First-principles data

| crystal | symmetry | case | functional | Curie temperature TC in the mean-field approximation from the spin-disordered state [K] |
|---|---|---|---|---|
| Fe7As | I4/mmm | transition: Curie | PBE disordered spins, mean field | 1236 |
| spinel CoFe2O4 | Fd-3m | transition: Curie | r²SCAN disordered spins, mean field | 318 |